[SCAN] mercury thioindate (I-4, No. 82): hole mass (harmonic mean over directions) = 0.415 m_e
[r2SCAN+D3(BJ)] Mg2GeSnO6 (Cc), +1.5% biaxial strain in the (100) plane: hole mass (harmonic mean over directions) = 4.529 m_e
[DFT (r2SCAN)] NaMgBO3 (C2/c, No. 15) (remark: doubtful): hole mass (harmonic mean over directions) = 1.619 m_e
[AM05] GaAl6SbAs6 (Cm, No. 8) (remark: doubtful): hole mass (harmonic mean over directions) = 0.229 m_e
[DFT (LDA)] Ge2SSe (P21/m), +3.6% biaxial strain in the (001) plane, other dimensions held: hole mass (harmonic mean over directions) = 0.516 m_e, energy relative to the unstrained cell = 18.10 meV/atom, mean in-plane stress, positive in tension = 3.540 GPa
[DFT (PBEsol)] Cu4ClI3 (Cm, No. 8), under +1.8% shear between [001] and [010]: hole mass (harmonic mean over directions) = 0.533 m_e, energy relative to the unstrained cell = 0.355 meV/atom, shear stress = 0.263 GPa
[DFT (PBE)] iron aluminum oxide (Fe3AlO6) (R3, No. 146), +1.6% [0001] uniaxial strain: hole mass (harmonic mean over directions) = 1.306 m_e, largest spin moment on one atom = 3.770 μB, energy relative to the unstrained cell = 1.681 meV/atom, uniaxial stress, positive in tension = 3.678 GPa
[DFT (PBEsol)] lithium tantalum niobium sulfide (Li2TaNbS6) (R3, No. 146): hole mass (harmonic mean over directions) = 0.527 m_e
[rVV10] tungsten molybdenum telluride (WMoTe4) (P-6m2, No. 187) (remark: doubtful): hole mass (harmonic mean over directions) = 1.374 m_e
[DFT (r2SCAN)] Cd5ZnS5Se (P2, No. 3), -1.5% [001] uniaxial strain: hole mass (harmonic mean over directions) = 0.344 m_e, energy relative to the unstrained cell = 0.753 meV/atom, uniaxial stress, positive in tension = -0.498 GPa
[DFT (PBEsol)] SnGeSSe (Pm, No. 6): hole mass (harmonic mean over directions) = 0.497 m_e
[rev-vdW-DF2] gold bismuth chloride (AuBiCl4) (Cmmm, No. 65) (remark: doubtful): hole mass (harmonic mean over directions) = 1.278 m_e